Within GGA-PBEsol, CdZn3Te4 [P3m1] (-1.2% biaxial strain in the (0001) plane) is found to have a strain perpendicular to the (0001) plane of 0.724 %.
boron nitride [P-6m2, hexagonal] (-1.6% biaxial strain parallel to (0001)) was studied in rev-vdW-DF2, where its strain perpendicular to the (0001) plane equals -0.105 %.
Within GGA-PBE, delta3-molybdenum mononitride (-0.75% biaxial strain parallel to (0001)) is found to have a strain perpendicular to the (0001) plane of 0.439 %.
MoWCr2N4 [P3m1, trigonal] (-2% biaxial strain parallel to (0001)) was studied in GGA-PBE, where its strain perpendicular to the (0001) plane equals 0.988 %.
Sn2Au3Co3 [P-6m2, hexagonal] (-1.5% biaxial strain parallel to (0001)) was studied in GGA-PBEsol, where its strain perpendicular to the (0001) plane equals 1.629 %.
Within GGA-PBEsol, Bi2AgCoY2 [R3m, rhombohedral] (+1% biaxial strain parallel to (0001)) is found to have a strain perpendicular to the (0001) plane of -0.781 %.
InBi3Te3 [R3m] (+3% biaxial strain in the (0001) plane) was studied in PBE+D3(BJ), where its strain perpendicular to the (0001) plane equals -3.915 %.
ReMoS2Te2 [P3m1, trigonal] (+1% biaxial strain parallel to (0001)) was studied in PBE+D3(BJ), where its strain perpendicular to the (0001) plane equals -0.789 %.
Cd2SSe [R3m] (-1% biaxial strain in the (0001) plane) was studied in GGA-PBEsol, where its strain perpendicular to the (0001) plane equals 0.906 %.
Within GGA-PBE, MgGeN2 [R3m] (-2% biaxial strain in the (0001) plane) is found to have a strain perpendicular to the (0001) plane of 0.740 %.
In3GaTe2Se2 [P3m1] (+0.8% biaxial strain in the (0001) plane) was studied in r2SCAN+D3(BJ), where its strain perpendicular to the (0001) plane equals -0.533 %.
PtAu [R-3m] (+0.8% biaxial strain in the (0001) plane) was studied in GGA-PBEsol, where its strain perpendicular to the (0001) plane equals -0.912 %.
Mn2YbSb2 [P-3m1, trigonal] (-2% biaxial strain parallel to (0001)) was studied in GGA-PBEsol, where its strain perpendicular to the (0001) plane equals 1.980 %.
Within GGA-PBE, SnSi5C6 [P3m1, trigonal] (-1.6% biaxial strain parallel to (0001)) is found to have a strain perpendicular to the (0001) plane of 0.364 %.
Within GGA-PBEsol, Li2TaNbO6 [R3] (-1.6% biaxial strain in the (0001) plane) is found to have a strain perpendicular to the (0001) plane of 0.996 %.
Sb2STe2 [P3m1, trigonal] (-3.6% biaxial strain parallel to (0001)) was studied in PBE+D3(BJ), where its strain perpendicular to the (0001) plane equals 3.879 %.